Calculated properties

crystal	case	method	remark	result
subsurface interstitial B under the Ni/Si-terminated NiSi(010) surface	axes b < a < c, 1.7 B atoms/nm², most stable site up to 2.15 Å deep	rev-vdW-DF2	a host atom moved far off its site; metastable, as a structure with a displaced host atom lies over 1 eV lower	Δr_max (host atoms) 1.40 Å; elastic strain energy stored in the host lattice 1.94 eV
subsurface interstitial O under the Ru(10-11) surface	the most weakly bound atom of an adsorbed layer of 10.6 O atoms/nm² (7 per cell), with the others left on the surface, most stable site up to 2.15 Å deep	rev-vdW-DF2	a host atom moved far off its site	largest atomic displacement in the host lattice caused by all the cell's oxygen atoms together 1.43 Å; lattice distortion energy of the host per cell, induced by all O atoms together 3.63 eV
atomic chlorine adsorbed on the silicon-terminated (110) surface of Mo3Si	1.5 chlorine atoms per square nanometre, energetically most favourable site	rev-vdW-DF2	-	Δr_max (host atoms) 0.09 Å; elastic strain energy stored in the host lattice 0.09 eV
N at a subsurface interstitial site of Si-terminated ZrSi2(021)	axes c < a < b, the most weakly bound atom of an adsorbed layer of 9.8 N atoms/nm² (6 per cell), with the others left on the surface, most stable site 2.58 to 5.16 Å deep	rev-vdW-DF2	the layer reconstructs the surface, and other reconstructions may be lower	largest atomic displacement in the host lattice caused by all the cell's nitrogen atoms together 1.24 Å; lattice distortion energy of the host per cell, induced by all N atoms together 4.95 eV
interstitial carbon just below the molybdenum (111) surface	C: 1.9 at./nm², strongest-binding site 2.15–4.3 Å deep	rev-vdW-DF2	-	Δr_max (host atoms) 0.50 Å; elastic strain energy stored in the host lattice 1.55 eV